DFT-r2SCAN gives Be₂TaZrSi₂ (space group P3̄m1, No. 164) an average energy of a set of vacancies of 0.47 eV.

DFT-r2SCAN predicts that Th₅Si₃ (space group P6₃/mcm, No. 193) has an average energy of a set of vacancies of 1.79 eV.

DFT-r2SCAN predicts that Ti2NbTc2 (space group R-3m) has an average energy of a set of vacancies of 3.10 eV.

DFT-r2SCAN gives CoCu3Al4 (space group P4/mmm) an average energy of a set of vacancies of -0.05 eV.

r2SCAN+rVV10 gives Pt7AuSb16 (space group R-3) an average energy of a set of vacancies of 2.13 eV.

DFT-r2SCAN predicts that Al₃CrMoSi (space group P2/c, No. 13) has an average energy of a set of vacancies of 2.03 eV.

DFT-r2SCAN predicts that Th₅Ge₃ (space group P6₃/mcm, No. 193) has an average energy of a set of vacancies of 1.76 eV.

r2SCAN+rVV10 gives Bi₂Zr (space group Pnma, No. 62) an average energy of a set of vacancies of 0.86 eV.